Simulation summary

α-Sr2CrO4 [I4/mmm] / r²SCAN+U / density: 5.29 g/cm³ / energy above competing phases: -6 meV/atom
NaLi2MgF5 [Cmcm] / r²SCAN / density: 2.87 g/cm³ / cohesive energy: 4.45 eV/atom
AgCuF6 [R-3] / r²SCAN / density: 4.75 g/cm³ / energy above competing phases: 1 meV/atom / cohesive energy: 2.92 eV/atom
BiMn6O8(PO4) [F-43m] / r²SCAN / density: 5.60 g/cm³ / energy above competing phases: 36 meV/atom / cohesive energy: 5.01 eV/atom / states at Fermi level: 0.24 per eV per atom
MnCrO3 [Cc] / r²SCAN+U / density: 5.16 g/cm³
Ta2Ni2Os [P4/mmm] / GGA-PBE / density: 15.43 g/cm³ / energy above competing phases: 26 meV/atom / cohesive energy: 7.15 eV/atom / states at Fermi level: 0.61 per eV per atom
Tl2CrO4 [Fddd] / GGA-PBE / density: 6.18 g/cm³ / energy above competing phases: -110 meV/atom / cohesive energy: 4.43 eV/atom; vs lab value: Tl2CrO4 (Pnma): density = 6.94 g/cm³
H4P3O2Cl7 [P1] / r²SCAN+D4 / density: 1.83 g/cm³ / energy above competing phases: 81 meV/atom